| Formula | Space group | Functional | Remark | Formation energy [eV/atom] | observed |
|---|---|---|---|---|---|
| GaInAlN3 | C2/m | optB88-vdW | - | -0.5 | - |
| MgZnGe4O10 | Amm2 | DFT (PBE) | - | -1.7 | - |
| phosphorus triiodide (PI$_{3}$) | R-3 | PET-OMAD-S+D3(BJ) (machine-learned potential) | - | -0.5 | PI3 (hexagonal, P63): formation enthalpy -10.9 kcal/mol (298 K) |
| Ti$_{2}$CN | R-3m | DFT (PBE) | doubtful: it includes the strain energy of another functional's geometry | -1.3 | - |
| NiRuSi$_{2}$ | P2$_{1}$ | DFT-LDA | doubtful: it includes the strain energy of another functional's geometry | -0.7 | - |
| titania (TiO$_{2}$) | Pnma | DFT (PBE) | doubtful: it includes the strain energy of another functional's geometry | -3.1 | TiO2 (phase not stated): formation enthalpy -944.7 kJ/mol (298 K) |
| vacancy-ordered double perovskite rubidium hexachloropalladate | - | MACE-MPA-0 (machine-learned potential) | - | -1.3 | - |
| HgCd$_{2}$SeTe$_{2}$ | P3m1 | PBE+D3 | - | -0.4 | - |
| ordered Sr$_{3}$Si$_{0.5}$Ge$_{0.5}$O | Imm2 | MACE-MPA-0+D3(BJ) (machine-learned potential) | - | -1.5 | - |
| ordered In$_{0.8}$Al$_{0.2}$As$_{0.4}$Sb$_{0.6}$ | Cm | PET-MAD-S 1.6 (machine-learned potential) | - | -0.3 | - |
| α-quartz silicon dioxide | - | MS2 | doubtful: it includes the strain energy of another functional's geometry | -2.7 | formation enthalpy -910.9 kJ/mol (low quartz (α-quartz), 298 K) |
| Zr4CN3 | C2/m | SevenNet-0 (machine-learned potential) | - | -1.5 | - |
| MoTiZrN$_{3}$ | Pm | MACE-MPA-0 (machine-learned potential) | - | -1.2 | - |
| NbScSrBaO$_{6}$ | P4/nmm | DFT-LDA | doubtful: it includes the strain energy of another functional's geometry | -3.4 | - |
| InCs$_{6}$As$_{3}$ | P2$_{1}$/m | PET-OMat-S (machine-learned potential) | - | -0.4 | - |
| PbCaO2 | Pmma | LAK | doubtful: it includes the strain energy of another functional's geometry | -2.2 | - |